First-principles data

| compound | space group | case | method | remark | result |
|---|---|---|---|---|---|
| Si-I | - | Sb-Si pair (Sb_Si–Si_i), net spin 0 μB at charge +1 and 1 μB at charge 0, in a metastable form at charge +1 and 0 | r2SCAN meta-GGA | from an extrapolated curve; such barriers missed their lab check, and real ones can be far lower | classical electron capture barrier at charge +1 from the configuration coordinate diagram 0.06 eV; classical thermal barrier for hole capture from the 1D configuration-coordinate model, starting charge state 0 1.61 eV |
| monoclinic HfO2 | P21/c, no. 14 | Al-Sc pair (Al_Hf–Sc_Hf), charge -1, spin 1/2, about C1 symmetry, nucleus: O with 1 Al at 1.87 Å, 1 Hf at 2.12 Å and 1 Sc at 2.76 Å, with the most spin | DD-PBE0 on HSE06 geometries | this charge is never the stable one | a_iso(¹⁷O) -49.4 MHz; axial component of the ¹⁷O hyperfine tensor, (A∥ − A_iso)/2 -96.7 MHz; nuclear quadrupole coupling constant of ¹⁷O -10.4 MHz; atomic spin population (Voronoi partitioning) 0.618 electrons |
| fluorinated wurtzite ZnO(10-10), with 11.9 F per nm² | - | band of the symmetric Zn-F stretch of F bonded to two Zn (4 modes per cell), 1.3 nm² cell | r2SCAN+rVV10 | - | average bond length for the stretching mode 1.940 Å; Cartesian interatomic force constant along the bond 7.4 eV/Å²; share of the assigned vibration in the band 72 % |
| rhombohedral AlLaO3 | R-3c, no. 167 | Sn-on-Al substitution (Sn_Al), charge -1, atom: Al with 6 O at 1.79 to 1.94 Å, 3.7 Å from the defect | PBEsol ΔSCF on r2SCAN geometries | such values missed their lab check, which had only other elements | change in aluminum 2p binding energy from its perfect-crystal value -0.37 eV |
| pristine (0001) facet of Co | - | ordered monolayer of the phosphonic acid C11H26NO3P (R-PO(OH)2 → RPO3H* + ½ H2, R = 11-aminoundecyl), 4.76 molecules per nm², 1 per cell | optB88-vdW on rev-vdW-DF2 geometries | not checked against measurements | reaction energy per molecule relative to the uncoated surface and gas-phase molecules (negative = favorable) -3.16 eV |
| Rh(CH2CHCHCH2)Cp adsorbed on Rh(100) | - | - | optB88-vdW//rev-vdW-DF2 | the same calculation in rev-vdW-DF2 missed its lab check on binding energies; an adsorbate's ring lies on the surface, and has nearly left its metal | Gibbs adsorption energy within the harmonic approximation at 200 °C and 10 Pa -2.57 eV; Gibbs adsorption energy within the harmonic approximation at 300 °C and 10 Pa -2.27 eV; Gibbs adsorption energy within the harmonic approximation at 400 °C and 10 Pa -1.99 eV |
| subsurface H interstitial in Si-terminated C49-TiSi2(021) | - | axes a < c < b, the most weakly bound atom of an adsorbed layer of 9.8 H atoms/nm² (8 per cell), with the others left on the surface, most stable site 2.37 to 4.73 Å deep | rev-vdW-DF2 | this method missed its lab check on pure metals; the real surface would probably be partly covered by its own adatoms; metastable, as a structure with another adatom moved lies lower | relative energy vs. surface H 1.14 eV |
| tetragonal TiSrO3 | - | Hg-on-Ti substitution (Hg_Ti), charge -1, spin 1/2, about C1 symmetry, nucleus: Sr with 11 O at 2.54 to 2.91 Å, 3.41 Å from the atom with the most spin, mean of 2 alike | PBEsol on HSE06 geometries | this charge is never the stable one; some of the distortion may be the host's own | ⁸⁷Sr QCC (eQV_zz/h) -13.9 MHz; atomic spin population (Voronoi partitioning) -0.001 electrons |